First-principles data

Within r2SCAN meta-GGA, the (01-12) surface of Ba3Gd4O9 (R32) is found to have a surface energy of 0.87 J/m2.
The (010) surface of CsRb2Ta3O6(BO3)2 (Amm2) was studied in r2SCAN meta-GGA, where its surface energy equals 1.11 J/m2.
tetragonal ordered PbHf0.25Ti0.75O3(100) (I4mm) was studied in r2SCAN meta-GGA, where its surface energy equals 0.85 J/m2.
The (10-14) surface of Au2Bi3 (P63/mmc) was studied in r2SCAN+rVV10, where its surface energy equals 0.69 J/m2.
Within r2SCAN+rVV10, the (010) surface of LiGa6Si (Imm2) (remark: may be polar) is found to have a surface energy of 0.81 J/m2.
trigonal Al2TeO6(11-21) (P-31m) was studied in r2SCAN meta-GGA, where its surface energy equals 1.85 J/m2.
Within r2SCAN meta-GGA, cubic CaAuSn(331) (F-43m) is found to have a surface energy of 0.81 J/m2.
The (100) surface of Ba2AuP (I41/amd) was studied in r2SCAN+rVV10, where its surface energy equals 0.42 J/m2.
The (110) surface of Zn7(CN2)6(OH)F (Imm2) was studied in r2SCAN+rVV10 (remark: may be polar), where its surface energy equals 0.86 J/m2.
The (112) surface of Mn5Sc2S8 (I-4m2) was studied in r2SCAN meta-GGA, where its surface energy equals 0.58 J/m2.
cubic TaRhGe(111) (F-43m) was studied in r2SCAN+rVV10 (remark: may be polar), where its surface energy equals 2.56 J/m2.
The (111) surface of Cs4Na2Y2(O2)F10 (Fmmm) was studied in r2SCAN+rVV10, where its surface energy equals 0.42 J/m2.
Within r2SCAN meta-GGA, triclinic SrMo4O8(100) (P-1) is found to have a surface energy of 1.41 J/m2.
Within r2SCAN meta-GGA, orthorhombic Te2Se(001) (P2_12_12) is found to have a surface energy of 0.06 J/m2.
Within r2SCAN meta-GGA, the (310) surface of ZnGaGeN3 (Pna21) (remark: may be polar) is found to have a surface energy of 1.77 J/m2.
Within r2SCAN+rVV10, tetragonal ordered Hg0.4Cd0.4Zn0.2Te(118) (I-4m2) is found to have a surface energy of 0.37 J/m2.
Within r2SCAN meta-GGA, orthorhombic Pt2B(111) (Pnnm) is found to have a surface energy of 1.65 J/m2.
Within r2SCAN+rVV10, the (0001) surface of 2H-TaTe2 (P63/mmc) is found to have a surface energy of 0.18 J/m2.
hexagonal Pd6SiSb2(11-20) (P-62m) was studied in r2SCAN meta-GGA, where its surface energy equals 0.97 J/m2.
Within r2SCAN meta-GGA, tetragonal ScMnCo4Al2(105) (I4_1/amd) is found to have a surface energy of 2.28 J/m2.
Within r2SCAN meta-GGA, orthorhombic Y3NbO7(011) (C222_1) is found to have a surface energy of 0.87 J/m2.
cubic NF3(110) (I-43d) was studied in r2SCAN+rVV10, where its surface energy equals 0.07 J/m2.
The (100) surface of rock-salt SnAs (Fm-3m) was studied in r2SCAN meta-GGA, where its surface energy equals 0.38 J/m2.
pyrite-type SnO2(312) (Pa-3) was studied in r2SCAN meta-GGA, where its surface energy equals 1.58 J/m2.